Simulation summary

Within DFT-PBE, InAlSe3 (P63/mmc) (on the lattice of InAlS3) is found to have a shear modulus (Hill average) of 15.86 GPa, a Young's modulus (Hill average) of 45.62 GPa, an elastic constant C11 of 139.2 GPa, an elastic constant C12 of 137.5 GPa and an elastic constant C13 of 81.78 GPa.